DFT results

At the GGA-PBEsol level, Nb$_3$Ti [P2/m, monoclinic] shows a mean Ti-site bond distance (CN = 14) of 2.996 Å.